Calculated properties

crystal  space group  case  method  remark  result
MgZr2ScN  P4/mmm  -  r²SCAN  -  density of states N(E) averaged over approximately E_F ± 0.2 eV 0.444 states/eV per atom
ordered In0.25Al0.75Sb  P-43m  P = 2 GPa  GW (G₀W₀@HSE06)  -  computed direct gap E_g,dir 1.597 eV
AlMgAsO  Pca2_1  -  GGA-PBEsol  -  m_e* 0.18 m0
Sn3Ge2C  I-4m2  -  rev-vdW-DF2  -  incompressibility 55 GPa
LuCuOS  Cmme  -  WC  doubtful: it includes the strain energy of another functional's geometry  formation energy -2.03 eV per atom
NbAg2LiSe4  P-42m  -  LAK  -  formation energy -0.73 eV per atom
VRuHfN3  Imm2  keeping the HfTiVN3 lattice  TM  -  density of states N(E) averaged over approximately E_F ± 0.2 eV 0.583 states/eV per atom; spin polarization near the Fermi level 63.14 %; largest atomic spin magnetic moment 1.300 μB
KNa2Au3As2  R-3m  -  GGA-PBEsol  -  C44 17.11 GPa; Poisson's ratio (Voigt–Reuss–Hill average) 0.310; polycrystalline longitudinal sound velocity 2.701 km/s; transverse acoustic velocity v_T in polycrystalline form 1.417 km/s; Debye temperature derived from elastic moduli 164.8 K
SrRh2As2  I4/mmm  +1.2% uniaxial strain along [001]  r²SCAN  -  density of states N(E) averaged over approximately E_F ± 0.2 eV 0.588 states/eV per atom; E_strained − E_unstrained 0.312 meV/atom; applied uniaxial stress (σ > 0 for tension) 0.658 GPa
Ga2SiO5  Cmcm  -  HISS  -  computed band gap 6.38 eV
Ba2RuCdO6  C2/m  -  r²SCAN  -  density 6.772 g/cc; mean nearest-neighbour distance 2.123 Å; length of lattice vector a 10.17 Å; lattice constant b 5.865 Å; lattice constant c 5.890 Å; interaxial angle β in the conventional cell 125.3 deg
V2SrBa2O8  R-3m  -  GGA-PBEsol  -  harmonic average of the effective mass of holes over crystal directions 2.468 m0; arithmetic mean of the Voigt and Reuss shear moduli 32.86 GPa; Hill Young's modulus E_H 86.97 GPa; C11 112.0 GPa; C12 53.61 GPa
PtMgSrGe2  I-4m2  +2.25% biaxial strain in (001), no Poisson relaxation  HSE  without LO-TO splitting  highest-frequency Γ mode without LO–TO splitting 272 1/cm
Co6MoNb  P4/mmm  -  MACE-MPA-0 (machine-learned potential)  -  incompressibility 206 GPa
CdSiPAs  I2_12_12_1  -  HSE  -  computed direct gap E_g,dir 1.855 eV
AgInTe2 (silver indium telluride)  R-3m  keeping the AgBiTe2 lattice  r²SCAN  doubtful  density of states N(E) averaged over approximately E_F ± 0.2 eV 0.496 states/eV per atom